Simulation summary

B3 Ca2 N6 Na1 Sr2 (Fmmm, #69); DFT-HSE06; volume 14 Å³ per atom
Ca1 La2 O4 (Cmcm, #63); TASK (remark: doubtful); reciprocal of the direction-averaged inverse hole effective mass 1.239 m₀
Ag1 Co4 Ga2 Ni1 (R-3m, #166); DFT-r2SCAN; density 9.232 g/cm3; mean nearest-neighbor separation 2.422 Å; a 4.075 Å; cell parameter along the c axis 20.32 Å; Ag-site bond length averaged over the 8 nearest neighbours 2.572 Å
Al1 In6 P1 Sb6 (Imm2, #44); DFT-r2SCAN (remark: doubtful: the gap is so narrow that the bands may be crossed or inverted); computed electronic band gap 0.1 eV
In1 Te2 Ti1 (P4/mmm, #123); DFT-r2SCAN; N(E) within ~0.2 eV of EF 0.463 states/eV per atom; mean Fermi velocity ⟨vF⟩ 5.473 10⁵ m/s; spin polarization around the Fermi energy 46.97 %; maximum local spin moment 1.614 μB
Mo3 Ti4 (Cm, #8); EAM (force field); volume 17 Å³ per atom
Pb2SnI6 (R-3m); r2SCAN+rVV10; computed electronic band gap 2.3 eV
BaSiO3 (P212121); DFT-HSE06; strong-absorption onset (α = 10 μm⁻¹) 7.537 eV; 589 nm reflectivity 6.286 %; index of refraction n for 589 nm light 1.669; extinction coefficient k at 589 nm 0.000; index of refraction n for 193 nm light 1.889; extinction coefficient k at 193 nm 0.000 [lab value: refractive index 1.67]